Computed values

## antipolar orthorhombic (Pbca) Hf0.5Zr0.5O2 with Mg on 6.25% of the cation sites and compensating vacancies on 3.12% of the O sites, clamped to the polar phase's (111) plane at 0% biaxial strain, in its own lowest orientation, one quasi-random Hf15Zr15Mg2O62 cell
DFT (LDA) results
remark: not checked against measurements
calculated band gap (counting any defect levels): 3.75 eV

## gaseous Mg(NEtMe)2, name: bis(ethylmethylamido)magnesium
G0W0@ωB97X-D3(BJ)//ωB97X-D3(BJ) results
remark: not checked against measurements
binding energy of occupied level 2 (counted from the highest, with levels of like energy grouped): 7.7 eV
binding energy of occupied level 3 (counted from the highest, with levels of like energy grouped): 10.2 eV
binding energy of occupied level 4 (counted from the highest, with levels of like energy grouped): 11.0 eV
binding energy of occupied level 5 (counted from the highest, with levels of like energy grouped): 12.2 eV
binding energy of occupied level 6 (counted from the highest, with levels of like energy grouped): 12.7 eV
binding energy of occupied level 7 (counted from the highest, with levels of like energy grouped): 13.5 eV